Calculated properties

Calculations on CsV2I8 in P-1 with r2SCAN+U+rVV10 yield a magnitude of the spin contribution to the vanadium magnetic moment in the presence of SOC of 1.74 Bohr magnetons and a net spin moment μS from a spin-orbit calculation of 3.09 μB per formula unit.

With r²SCAN, we obtain for Ti5AlTe2 in I4/mcm a principal EFG component Vzz at the Al site of 0.46 ×10²¹ V/m², a (Vxx − Vyy)/Vzz at the Al site of 0.00, a size of the Al NMR quadrupolar coupling CQ of 1.63 MHz, a highest pure quadrupole resonance frequency of aluminum of 0.490 MHz, a principal EFG component Vzz at the Te site of 12.1 ×10²¹ V/m² and a (Vxx − Vyy)/Vzz at the Te site of 0.76.

Calculations on AgO6Sr5 in C2/m with r2SCAN shifted to the HSE06 gap yield a n(589 nm) at 34° from c of 1.93, a RI at 589 nm (along b) of 3.70 and a n (λ = 589 nm, E at 56° to a) of 3.74.

With r²SCAN, we obtain for Ca8In in I4/mmm a n(In 5s) per atom summed over filled states of 1.7, a mean energy of the filled indium 5s states measured from the Fermi level of -4.97 eV, a n(In 5p) per atom summed over filled states of 3.9 and a mean energy of the filled indium 5p states measured from the Fermi level of -1.09 eV.

Calculations on CePaS4 in I4_1/amd with r²SCAN yield a mean Bader atomic volume of cerium of 19.3 Å3, a mean Bader atomic volume of protactinium of 18.7 Å3 and a mean Bader atomic volume of sulfur of 26.0 Å3.

Calculations on Cr8Cu3InS16 in R3m with r²SCAN yield a density of states at the Fermi energy of 0.29 per eV per atom.

Calculations on O6SrV2 in C2/c with r²SCAN yield a me* at 3° from c of 1.7 m_0, an electron effective mass along b of 4.7 m_0 and an electron mass in a direction 3° away from the perpendicular to the b–c plane of 12 m_0.

With r2SCAN+rVV10, we obtain for Br8Ca2PuTl in P2/m a me* (19° from [101]) of 15 m_0.

Calculations on Ag5Mg12Sr2 in R-3m with r²SCAN yield a Re(ε) at 633 nm of -13 and an imaginary part of the relative permittivity at 633 nm of 13.

With r²SCAN, we obtain for Cr2NiS4 in C2/m an electron DOS effective mass of 1.8 m_0, a conduction band effective density of states Nc at room temperature of 6.1e+19 cm^-3, a separation between the lowest conduction band and the next one of the same spin of 0.27 eV, an effective mass (holes) of 1.3 m_0, a hole density-of-states effective mass of 1.9 m_0 and a 300 K effective density of valence-band states NV of 6.7e+19 cm^-3.

Calculations on GeLa3S6 in Cmc2_1 with r2SCAN+rVV10 yield a ρ_calc of 4.29 g/cc.

With r2SCAN+rVV10 shifted to the HSE06 gap, we obtain for BiAuTe2 in R-3m a static refractive index n(0) of 3.54, a high-frequency relative permittivity of 12.5, a refractive index at a wavelength of 589 nm of 4.92, a static electronic birefringence of 0.233, a birefringence (λ = 589 nm) of 0.164 and a lowest photon energy with direct absorption coefficient α_dir ≥ 1 μm⁻¹ of 1.70 eV.

With r²SCAN, we obtain for CuP3Pt4Y2 in P-4m2 a bare conduction-electron plasma energy Ep of 3.86 eV, a minimum Drude plasma frequency over polarization directions of 2.61 eV, a lowest plasmon energy of 18.35 eV, a total solar absorptance of an opaque surface of 49 %, a visible light transmission (VLT) through a 10 nm film of 32 % and a width of the hyperbolic frequency range of 0.00 eV.

Calculations on CSc4Se3 in I4/mmm with r²SCAN yield a ρλ figure of merit along the worst transport axis of 27.0 ×10⁻¹⁶ Ω m².

Calculations on ZrMnRh2 in Fm-3m with r²SCAN yield an average Bader charge of Zr of 1.71 e, an average Bader charge of Mn of 0.68 e and an average Bader charge of Rh of -1.19 e.

Calculations on InO8P2Sc in I-4m2 with HSE yield a computed band gap Eg of 5.95 eV.

With r²SCAN, we obtain for InNb2Ti3 in P4/mmm a Ti 3d partial density of states at the Fermi level per eV per Ti atom of 0.67, a Nb 4d partial density of states at the Fermi level per eV per Nb atom of 0.70, an In 5s partial density of states at the Fermi level per eV per In atom of 0.022 and an In 5p partial density of states at the Fermi level per eV per In atom of 0.32.

Calculations on AuNNiSr2 in P4/mmm with r²SCAN yield a DOS(EF) (with SOC) of 0.46 per eV per atom.

With r2SCAN+rVV10, we obtain for Cd2Cs2SrTe4 in C2/m an E above hull of 0.0 meV atom⁻¹, an E_coh per atom of 2.99 eV per atom, a ρ_calc of 5.14 g/cc and a ΔHf (incl. SOC) of -1.190 eV per atom.

Calculations on Ag2IrMg4 in R-3m with r²SCAN yield a ρλ figure of merit along the worst transport axis of 16.3 ×10⁻¹⁶ Ω m².

Calculations on MgPtAl3 in Pnma with r²SCAN yield a spectral reflectance R(λ) at 450 nm of 66 %, a spectral reflectance R(λ) at 550 nm of 67 %, a spectral reflectance R(λ) at 633 nm of 67 % and a spectral reflectance R(λ) at 650 nm of 67 %.

Calculations on Na5O16TbW4 in I4_1/a with r²SCAN yield a V/N of 14.2 A^3/atom.

With r²SCAN, we obtain for CdK4O3 in Cc an E above hull of 39 meV atom⁻¹, an E_coh per atom of 2.86 eV per atom and a ρ_calc of 2.99 g/cc.

Calculations on RbTlSrCl6 in P-31c with r2SCAN+rVV10 yield a Cl 3p-band center vs. VBM (occupied states) of -0.75 eV.

Calculations on AsLa4SiTe2 in P2/m with r2SCAN+rVV10 yield a V/N of 31.9 A^3/atom.

With r²SCAN, we obtain for Ni3Si2 in Pnma a computed band gap Eg of 0.00 eV.

Calculations on Ni6SbY12 in Im-3 with r²SCAN yield an average Bader charge of Ni of -1.91 e and an average Bader charge of Sb of -2.15 e.

Calculations on Ir6TiV in P4/mmm with r²SCAN yield a Ti 3d partial density of states at the Fermi level per eV per Ti atom of 0.21, a V 3d partial density of states at the Fermi level per eV per V atom of 0.40 and an Ir 5d partial density of states at the Fermi level per eV per Ir atom of 0.45.

Calculations on MgRh4ZnZr2 in R-3m with r²SCAN yield a mean Bader atomic volume of magnesium of 5.2 Å3, a mean Bader atomic volume of zirconium of 12.5 Å3, a mean Bader atomic volume of rhodium of 20.8 Å3 and a mean Bader atomic volume of zinc of 12.4 Å3.

With r²SCAN, we obtain for BaMg4Sn3 in P4/mmm (remark: metallic, and in good metals electrons carry most of the heat) a Pugh's ratio B/G of 1.34, a longitudinal elastic wave velocity (vl) of 4.44 km s⁻¹, a shear wave velocity of 2.72 km s⁻¹, an average elastic wave velocity vm of 3.00 km s⁻¹, a Debye temperature of 294 K and a κph,min of 0.59 W/m-K.

Calculations on Ag4IrY5 in P4/mmm with r²SCAN yield an absorptive part of the interband relative permittivity at 0.5 eV of 70, an absorptive part of the interband relative permittivity at 0.75 eV of 38, an absorptive part of the interband relative permittivity at 1 eV of 18, an absorptive part of the interband relative permittivity at 1.25 eV of 9.1, an absorptive part of the interband relative permittivity at 1.5 eV of 5.9 and an absorptive part of the interband relative permittivity at 2 eV of 6.7.

With r²SCAN, we obtain for CoHf2Ni in P4/mmm a volume-normalised absorption cross-section of a small spherical particle in water over 400–700 nm of 16 μm²/μm³ and a volume-normalised absorption cross-section of a small spherical particle in water over 700–1350 nm of 6.8 μm²/μm³.